Hf3Si4C7 (space group R3m, rhombohedral) by r2SCAN meta-GGA (remark: doubtful) -> effective mass of electrons 0.63 m_e
NaLi2V3O6 (space group Cm, monoclinic) by HSE06 hybrid DFT (remark: doubtful) -> effective mass of electrons 0.87 m_e
Mg2HgZnTe3S (space group Cm, monoclinic) by PBEsol+U -> effective mass of electrons 0.12 m_e
CaSF (space group C2/m, monoclinic) by DFT (PBEsol) (remark: doubtful: it relaxed to a cell whose proportions differ from the given one's by over 8%) -> effective mass of electrons 1.02 m_e
Pb6SnS7 (space group R-3m) by r2SCAN meta-GGA (remark: doubtful) -> effective mass of electrons 0.17 m_e
MgLiAgTiSe4 (space group I-4, tetragonal) by HSE06 hybrid DFT -> effective mass of electrons 0.84 m_e
NaGaSi (space group P6_3/mmc, hexagonal) by DFT (PBEsol) (remark: doubtful: the gap is so narrow that the bands may be inverted) -> effective mass of electrons 0.32 m_e
Ra4SrO5 (space group I4/m, tetragonal) by AM05 (remark: doubtful) -> effective mass of electrons 0.51 m_e
CaZnTeO5 (space group C2/c, monoclinic) by r2SCAN meta-GGA -> effective mass of electrons 0.37 m_e
Cs3InP2 (space group Ibam, orthorhombic) by DFT (PBEsol) -> effective mass of electrons 0.20 m_e
K3TeO4Cl (space group P-43m, cubic) by DFT (PBEsol) -> effective mass of electrons 0.72 m_e
NaLi2F3 (space group Immm, orthorhombic) by r2SCAN meta-GGA -> effective mass of electrons 0.68 m_e
Y2Au2S3O (space group Pm, monoclinic) by OFR2 -> effective mass of electrons 0.49 m_e
NbIrSi (space group F-43m) by DFT-LDA -> effective mass of electrons 0.18 m_e
CsPbSb (space group P6_3mc, hexagonal) by LAK -> effective mass of electrons 0.37 m_e
TiPtO4 (space group I4_1md, tetragonal) by DFT (PBEsol) -> effective mass of electrons 0.95 m_e
PbScO2F (space group P2_1/m, monoclinic) by HSE06 hybrid DFT -> effective mass of electrons 0.82 m_e
GaBr2I (space group C2/m, monoclinic) by GLLB-SC -> effective mass of electrons 0.72 m_e
InGaAs2O8 (space group Immm, orthorhombic) by r2SCAN meta-GGA -> effective mass of electrons 0.22 m_e
In3GaAlP5 (space group Cm) by r2SCAN-L -> effective mass of electrons 0.12 m_e
Cu2ScInS3Te (space group P1, triclinic) by vdW-DF3-opt2 -> effective mass of electrons 0.25 m_e
Pb2Sn2Te3Se (space group Cm, monoclinic) by r2SCAN meta-GGA -> effective mass of electrons 0.14 m_e
Li2LaBiTe4 (space group P2/m, monoclinic) by HSE06 hybrid DFT -> effective mass of electrons 0.25 m_e
GaAl6P7 (space group R3m, rhombohedral) by DFT (PBEsol) -> effective mass of electrons 0.33 m_e